Computed values

With r²SCAN ΔSCF on r²SCAN+rVV10 geometries, we obtain for an N atom (bonded to 2 C, and to Si of the surface) of intact adsorbed pyridine on F–Si(100)(2×1) with one Si–F bond per dimer atom (coverage = 0.85/nm2) (remark: not checked against measurements; at best metastable, as a reacted form is lower) an initial-state part of the N 1s shift (relative to N bonded to 2 C in gaseous pyridine) of 4.29 eV.
Calculations on an N atom (in C6H18N3Sn; bonded to 2 C and Sn, and to Ti of the surface; one of 2 alike) of reacted Sn(NMe2)4 (split into C6H18N3Sn (on Ti) and C2H6N (on Ti)) on bare (100) face of TiN (coverage = 0.86/nm2) with r²SCAN ΔSCF on r²SCAN+rVV10 geometries (remark: not checked against measurements; other products may be lower) yield an initial-state part of the N 1s shift (relative to N bonded to 2 C and Sn in gaseous Sn(NMe2)4, after adding the adsorbate-free surface's work function) of 0.07 eV.
Calculations on a surface N atom (bonded to Si, and to W of the adsorbate; 0.1 Å below the adsorbate-free surface's top heavy atom) beside reacted WF6 (split into F4W (on N and Si) and 2 × F (on Si)) on bare β-Si3N4(0001) (coverage 0.67 per nm²) with r²SCAN ΔSCF on r²SCAN+rVV10 geometries (remark: its lab check passed, but had no case like this; the surface is metastable, as it has a lower form; other products may be lower) yield an initial-state part of the N 1s shift (relative to the substrate's own line) of 2.08 eV.
Calculations on an N atom (bonded to 2 C and Hf) of intact adsorbed Hf(NMe2)4 on bare Mo(110) surface (coverage = 0.89/nm2) with r²SCAN ΔSCF on r²SCAN+rVV10 geometries (remark: not checked against measurements) yield an initial-state part of the N 1s shift (relative to N bonded to 2 C and Hf in gaseous Hf(NMe2)4, after adding the adsorbate-free surface's work function) of 1.61 eV.